At the r2SCAN, for the best-conducting or the mean polarisation level, Mo3Si4 (space group I4/mmm) (remark: above a zero of ε1 at 0.67 eV that is too damped to count) shows a first plasmon energy E_p (best-conducting or mean polarisation) of 22.57 eV.

At the r2SCAN+rVV10, for the best-conducting or the mean polarisation level, Nb6InS8 (space group P-3) (wavelength: 633, thickness: 10) shows a first plasmon energy E_p (best-conducting or mean polarisation) of 0.96 eV.

At the r2SCAN+rVV10, for the best-conducting or the mean polarisation level, BiHg2Ba (space group Fm-3m) (remark: above a zero of ε1 at 1.02 eV that is too damped to count) shows a first plasmon energy E_p (best-conducting or mean polarisation) of 7.11 eV.

According to r2SCAN, for the best-conducting or the mean polarisation, CdPdCa (space group P-62m) (wavelength: 633, thickness: 10) has a first plasmon energy E_p (best-conducting or mean polarisation) of 7.24 eV.

At the r2SCAN+rVV10, for the best-conducting or the mean polarisation level, MgNa2CsP (space group P4/nmm) shows a first plasmon energy E_p (best-conducting or mean polarisation) of 1.91 eV.

According to r2SCAN, for the best-conducting or the mean polarisation, CdBa (space group Pm-3m) (remark: above a zero of ε1 at 3.35 eV that is too damped to count) has a first plasmon energy E_p (best-conducting or mean polarisation) of 7.73 eV.

According to r2SCAN+rVV10, for the best-conducting or the mean polarisation, AlZnLi2 (space group F-43m) has a first plasmon energy E_p (best-conducting or mean polarisation) of 2.08 eV.

At the r2SCAN, for the best-conducting or the mean polarisation level, 1T-TaSe2 shows a first plasmon energy E_p (best-conducting or mean polarisation) of 20.63 eV.

At the r2SCAN, for the best-conducting or the mean polarisation level, Li2RhIn (space group F-43m) shows a first plasmon energy E_p (best-conducting or mean polarisation) of 5.15 eV.

At the PBEsol, for the best-conducting or the mean polarisation level, TaHf2Si2 (space group P4/mbm) (wavelength: 633, thickness: 10) (remark: above a zero of ε1 at 0.80 eV that is too damped to count) shows a first plasmon energy E_p (best-conducting or mean polarisation) of 18.97 eV.

At the r2SCAN+rVV10, for the best-conducting or the mean polarisation level, SnTh2Te (space group Fm-3m) shows a first plasmon energy E_p (best-conducting or mean polarisation) of 14.85 eV.

According to r2SCAN, for the best-conducting or the mean polarisation, PtMgGe (space group Pnma) (remark: above a zero of ε1 at 3.18 eV that is too damped to count) has a first plasmon energy E_p (best-conducting or mean polarisation) of 15.84 eV.